Calculated properties

We ran LDA on Ge2SSe (R3m) and found that its bulk elastic modulus is 46 GPa.

When PtAl (R-3m) (cell parameters taken from PtCu) is calculated with PBEsol, the bulk elastic modulus is 292 GPa.

We ran HSE06 on HfTiAsSb (P6_3mc) and found that its bulk elastic modulus is 97 GPa.

When WCu7 (Fm-3m) (cell parameters taken from WRh7) is calculated with PET-OMat-S (machine-learned potential), the bulk elastic modulus is 85 GPa.